DFT results

formula & space group & functional & calculated band-gap energy [eV] \\
\hline
Ba$_{2}$CeMnS$_{5}$ & Cmc2$_{1}$, no. 36 & DFT-HSE06 & 1.52 \\